Simulation summary

Task: estimate the hybrid DFT (HSE06) result for InI<sub>7</sub> (#2).
Answer: computed minimum direct band gap 1.67 eV and computed band gap with SOC 1.40 eV

Task: estimate the r2SCAN+rVV10 result for the Hf<sub>3</sub>ZnN(011) surface (#63).
Answer: surface formation energy 2.35 J m-2

Q: What does r2SCAN+rVV10 give for Cu2CdSnSeS3 (Cm)?
A: The ρ is 5.11 g/cm³, the formation energy ΔE<sub>cp</sub> relative to the most competing phases is 19 meV/atom and the atomisation energy per atom is 3.61 eV per atom.

Q: What does DFT (r2SCAN) give for the CaCuCd<sub>2</sub>(010) surface (#63)?
A: The surface formation energy is 0.74 J m-2.

Task: estimate the r2SCAN+rVV10 result for CuBe<sub>2</sub>GaTe<sub>4</sub> (#82) (temperature: 300).
Answer: c-axis κ<sub>lat</sub> at 300 K from first-principles Boltzmann transport (r²SCAN) 17.86 W m⁻¹ K⁻¹

Task: estimate the hybrid DFT (HSE06) result for Na2SiS3 (Cmc21).
Answer: computed minimum direct band gap 4.30 eV

Q: What does r2SCANh give for Mg<sub>2</sub>Sn<sub>3</sub>O<sub>8</sub> (#186) (remark: without LO-TO splitting)?
A: The highest optical phonon frequency at Γ is 689 cm^-1.

Task: estimate the DFT (r2SCAN) result for the Zr<sub>5</sub>Sn<sub>3</sub>B(11-20) surface (#193).
Answer: electron work function 4.30 eV

Q: What does hybrid DFT (HSE06) give for Zn<sub>2</sub>Sn<sub>2</sub>AsP<sub>3</sub> (#5)?
A: The computed energy gap is 1.40 eV.

Task: estimate the derived from displacements and Berry phases for the dielectric response (r2SCAN+U) result for ZnNiFe<sub>4</sub>O<sub>8</sub> (#216).
Answer: mean polar phonon frequency 325 cm^-1

Task: estimate the hybrid DFT (HSE06) result for Li<sub>2</sub>BaSiTe<sub>4</sub> (#121).
Answer: total magnetic moment per atom 0.00 μ_B/atom

Q: What does DFT (r2SCAN) give for ZnGaAlS<sub>4</sub> (#82)?
A: The total magnetic moment per atom is 0.00 μ_B/atom.

Q: What does DFT (r2SCAN) give for Sc<sub>3</sub>TiN<sub>4</sub> (#65)?
A: The ρ is 4.60 g/cm³, the formation energy ΔE<sub>cp</sub> relative to the most competing phases is 3 meV/atom, the atomisation energy per atom is 6.60 eV per atom and the N(E<sub>F</sub>) is 0.17 per eV per atom.

Q: What does the Boltzmann equation for a metal (r2SCAN, scaled by Ziman's formula, with PBEsol's spin-orbit correction) give for Lu<sub>3</sub>S<sub>4</sub> (#139)?
A: The phonon-limited resistivity at 77 K from the Ziman formula (r2SCAN, including any spin-orbit correction) is 3.81 μΩ-cm.

Q: What does DFT (r2SCAN) give for Zr<sub>5</sub>Te<sub>6</sub> (#164)?
A: The width of the photon-energy range with indefinite permittivity is 0.00 eV, the C* is 6, the color coordinate L* is 70.6, the redness (a*) is -2, the color coordinate b* is 5 and the lowest principal plasma energy is 1.20 eV.

Q: What does DFT (r2SCAN) give for Tb4PtGa12 (Im-3m)?
A: The volume is 18.5 A^3/atom.